| Crystal | System | Method | Remark | Result |
|---|---|---|---|---|
| gas-phase abstraction reaction of Cl atoms with Al(CH3)2Cl to give Al(CH2)(CH3)Cl and HCl | - | ωB97M-V//ωB97X-D3(BJ) | - | ΔHr(T = 298 K) -17.3 kJ/mol; ΔGr at 1 bar and 100 °C -25.6 kJ/mol; ΔGr at 1 bar and 200 °C -28.4 kJ/mol; ΔGr at 1 bar and 300 °C -31.3 kJ/mol; ΔGr at 1 bar and 400 °C -34.3 kJ/mol |
| gas-phase reaction Rh(thd)(C2H4)2 + NH3 → Rh(NH2)(C2H4)2 + Hthd | thd: 2,2,6,6-tetramethyl-3,5-heptanedionato | ωB97M(2)//PBE0-D3(BJ) | not checked against measurements | 298 K reaction enthalpy 180.7 kJ/mol |
| gas-phase reaction SbH2(NHMe) → SbH3 + HN=CH2 | - | ωB97M-V//PBE0-D3(BJ) | not checked against measurements | 298 K reaction enthalpy 85.4 kJ/mol; ΔG (298 K, 1 bar) 43 kJ/mol; ΔG (500 K, 1 bar) 14 kJ/mol; ΔG (700 K, 1 bar) -14 kJ/mol |
| the gas-phase reaction CH3CH2CH2CH3 → CH3CHCHCH3 + H2 | - | PBE0-D3(BJ) | not checked against measurements | ΔHr(T = 298 K) 129.0 kJ/mol; reaction entropy change, ΔSr, at 298 K and 1 bar 123 J/(mol K) |
| gas-phase reaction Ga(NiPr2)3 → Ga(NHiPr)(NiPr2)2 + propene | - | ωB97M-V//PBE0-D3(BJ) | not checked against measurements | 298 K reaction enthalpy 46.4 kJ/mol; ΔG (298 K, 1 bar) -17 kJ/mol; ΔG (500 K, 1 bar) -58 kJ/mol; ΔG (700 K, 1 bar) -99 kJ/mol |
| gas-phase reaction Ir(C5Me5)(cod) + H2 → IrH(cod) + C5Me5H | cod: 1,5-cyclooctadiene | r2SCAN-D4//PBE0-D3(BJ) | not checked against measurements | 298 K reaction enthalpy 237.9 kJ/mol |
| gas-phase reaction RhCl(cod) + NH3 → Rh(NH2)(cod) + HCl | cod: 1,5-cyclooctadiene | PBE0-D3(BJ) | not checked against measurements | 298 K reaction enthalpy 130.2 kJ/mol; ΔS(298 K, 1 bar) for the reaction -3 J/(mol K) |
| gas-phase reaction GaH2(iPr) → GaH3 + propene | - | PBE0-D3(BJ) | not checked against measurements | 298 K reaction enthalpy 103.5 kJ/mol; ΔS(298 K, 1 bar) for the reaction 139 J/(mol K) |
| the gas-phase reaction MoOCl4 + SiH3OH → MoO(OSiH3)Cl3 + HCl | second reactant: a molecular model of a lone silanol, in its smallest model; surface modeled: silica | ωB97M-V//ωB97X-D3(BJ) | not checked against measurements | ΔHr(T = 298 K) -26.5 kJ/mol; ΔGr at 1 bar and 100 °C -22.5 kJ/mol; ΔGr at 1 bar and 200 °C -20.8 kJ/mol; ΔGr at 1 bar and 300 °C -19.2 kJ/mol; ΔGr at 1 bar and 400 °C -17.4 kJ/mol |
| gas-phase reaction Si(OEt)4 + HF → SiF(OEt)3 + EtOH | - | CCSD(T)//PBE0-D3(BJ) | not checked against measurements | 298 K reaction enthalpy -32.6 kJ/mol |
| the gas-phase reaction SiClF3 → SiF3 + Cl | - | CCSD(T)//PBE0-D3(BJ) | - | ΔHr(T = 298 K) 488.2 kJ/mol |
| gas-phase abstraction reaction of O atoms with SiH(CH3)3 to give Si(CH3)3 and OH | - | PW6B95-D3(BJ)//ωB97X-D3(BJ) | - | ΔHr(T = 298 K) -37.1 kJ/mol |
| gas-phase reaction HF + Si(OCH3)(OSiH3)3 → CH3OH + SiF(OSiH3)3 | second reactant: a molecular model of a methoxy group; surface modeled: silica | CCSD(T)//ωB97X-D3(BJ) | not checked against measurements | ΔHr(T = 298 K) -32.5 kJ/mol |
| homogeneous gas-phase silylation step MoCl4 + Si2H6 → Mo(SiH3)Cl3 + SiH3Cl | - | PW6B95-D3(BJ)//ωB97X-D3(BJ) | not checked against measurements | ΔHr(T = 298 K) -5.9 kJ/mol |
| gas-phase oxidative addition Ir(C2H4)Cp + H2 → IrH2(C2H4)Cp | - | PBE0-D3(BJ)//ωB97X-D3(BJ) | the same calculation in ωB97M-V missed its lab check on transition metals' reaction enthalpies | ΔHr(T = 298 K) -184.0 kJ/mol |
| gas-phase reaction AlH2(dmap) → AlH(dmap) + H | dmap: 1-dimethylamino-2-propoxide | RPBE//PBE0-D3(BJ) | not checked against measurements | ΔHr(T = 298 K) 337.2 kJ/mol |
| gas-phase oxidative addition RhCp(CO) + CH3OH → RhH(CH3O)Cp(CO) | - | PW6B95-D3(BJ)//ωB97X-D3(BJ) | the same calculation in ωB97M-V missed its lab check on transition metals' reaction enthalpies | ΔHr(T = 298 K) -40.1 kJ/mol |
| gas-phase reaction Al(N(CH3)2)2Cp → Al(N(CH3)2)2 + Cp | - | rev-vdW-DF2//PBE0-D3(BJ) | not checked against measurements | ΔHr(T = 298 K) 292.7 kJ/mol |
| gas-phase reaction Ta(OEt)5 + NH3 → Ta(NH2)(OEt)4 + EtOH | - | r2SCAN-D4//PBE0-D3(BJ) | not checked against measurements | 298 K reaction enthalpy 51.8 kJ/mol |
| gas-phase reaction PH2(iPr) → PH + C3H8 | - | CCSD(T)//PBE0-D3(BJ) | not checked against measurements | 298 K reaction enthalpy 187.9 kJ/mol |
| gas-phase reaction GaCl2(NHEt) → GaCl2(NH2) + C2H4 | - | PBE0-D3(BJ) | not checked against measurements | 298 K reaction enthalpy 82.1 kJ/mol; ΔS(298 K, 1 bar) for the reaction 154 J/(mol K) |
| gas-phase reaction Al(dmap)Cl2 → AlHCl2 + CH3N(CH3)CH2C(CH3)O | dmap: 1-dimethylamino-2-propoxide | ωB97M(2)//PBE0-D3(BJ) | not checked against measurements | ΔHr(T = 298 K) 318.5 kJ/mol |
| gas-phase protolysis ScCp3 + HCl → ScCp2Cl + CpH | - | ωB97M-V//ωB97X-D3(BJ) | this method missed its lab check on transition metals' reaction enthalpies | ΔHr(T = 298 K) -96.0 kJ/mol; ΔGr at 1 bar and 100 °C -118.9 kJ/mol; ΔGr at 1 bar and 200 °C -124.5 kJ/mol; ΔGr at 1 bar and 300 °C -129.9 kJ/mol; ΔGr at 1 bar and 400 °C -135.0 kJ/mol |
| gas-phase reaction SnCl2 + HF → SnFCl + HCl | - | ωB97M(2)//PBE0-D3(BJ) | not checked against measurements | 298 K reaction enthalpy 17.1 kJ/mol |
| gas-phase reaction IrH(PF3)4 → Ir(PF3)4 + H | - | ωB97M(2)//PBE0-D3(BJ) | not checked against measurements | ΔHr(T = 298 K) 357.4 kJ/mol |
| gas-phase reaction Mo(CH2CHCH2)4 → Mo(CH2CHCH2)3 + CH2CHCH2 | - | RPBE//PBE0-D3(BJ) | not checked against measurements | ΔHr(T = 298 K) 110.7 kJ/mol |
| gas-phase reaction Si(CH3)3(N(CH3)2) + cyclo[NHSiH2NHSiH2] → Si(CH3)3(NHSiH2NHSiH2N(CH3)2) | second reactant: a molecular model of a silazane ring of two Si; surface modeled: silicon nitride | PBE0-D3(BJ)//ωB97X-D3(BJ) | not checked against measurements; a structure keeps a stray imaginary mode | ΔHr(T = 298 K) -117.0 kJ/mol |
| the gas-phase ligand exchange SnCl2 + BH3 → SnHCl + BH2Cl | - | r2SCAN-D4//ωB97X-D3(BJ) | not checked against measurements | ΔHr(T = 298 K) 51.3 kJ/mol |
| gas-phase reaction Al(N(CH3)2)2(iPr-amd) → Al(CH3CH(CH2)NC(CH3)NCH(CH3)CH3)(N(CH3)2) + HN(CH3)2 | iPr-amd: N,N'-diisopropylacetamidinate | RPBE//PBE0-D3(BJ) | not checked against measurements | ΔHr(T = 298 K) 157.8 kJ/mol |
| reaction of HfI4 with HCl to form HfClI3 and HI in the gas phase | - | r2SCAN-D4//ωB97X-D3(BJ) | the same calculation in ωB97M-V missed its lab check on transition metals' reaction enthalpies | ΔHr(T = 298 K) -18.0 kJ/mol |
| the gas-phase protolysis MoO2I2 + HCOOH → MoO2(HCOO)I + HI | - | ωB97M-V//ωB97X-D3(BJ) | this method missed its lab check on transition metals' reaction enthalpies | ΔHr(T = 298 K) 19.2 kJ/mol; ΔGr at 1 bar and 100 °C 27.3 kJ/mol; ΔGr at 1 bar and 200 °C 29.4 kJ/mol; ΔGr at 1 bar and 300 °C 31.3 kJ/mol; ΔGr at 1 bar and 400 °C 33.1 kJ/mol |
| the gas-phase addition WO2Cl2 + Si2H6 → WO(SiH3O)(SiH3)Cl2 | - | CCSD(T)//ωB97X-D3(BJ) | not checked against measurements | ΔHr(T = 298 K) -60.0 kJ/mol |